| Crystal | Space group | Case | Functional | Result |
|---|---|---|---|---|
| YRuRh₂C | Cmmm, orthorhombic | cobalt atom occupying a rhodium lattice site (CoRh), on 1 of 12 sublattice sites | r²SCAN | density of states within about 0.4 eV of the Fermi level 0.453 states/eV per atom; spin polarisation near the Fermi level -11.60 %; net spin moment of the cell 3.781 μB; largest spin moment on one atom 1.618 μB |
| Co3Ga2SnGe | C2/c | - | HSE06 | density of states within about 0.4 eV of the Fermi level 0.198 states/eV per atom; spin polarisation near the Fermi level -0.58 %; largest spin moment on one atom 1.049 μB |
| AgCuTl₂Cl₆ | I4/mmm, tetragonal | neutral thallium-on-chlorine antisite defect (TlCl) (site 2 of 2), 30 atoms per supercell | rMS-RPBEl | density of states within about 0.4 eV of the Fermi level 0.240 states/eV per atom |
| La₅Pb₃S | P6₃/mcm, hexagonal | neutral vacancy on the lead sublattice (VPb), 36 atoms per supercell | r²SCAN | density of states within about 0.4 eV of the Fermi level 0.776 states/eV per atom |